Simulation summary

Within LAK, A-site-ordered perovskite CaCu3Ru4O12 (remark: doubtful: the cell isn't fully relaxed) is found to have an electronic DOS in a window of about ±0.4 eV centered on the Fermi energy of 0.471 states/eV per atom, a degree of spin polarisation around E_F of -11.59 % and a maximum local spin moment of 1.346 μB.

HfZrTi2Si2Ge2 in #6 (-3% (100) biaxial strain) was studied in GGA-PBEsol, where its electronic DOS in a window of about ±0.4 eV centered on the Fermi energy equals 0.393 states/eV per atom.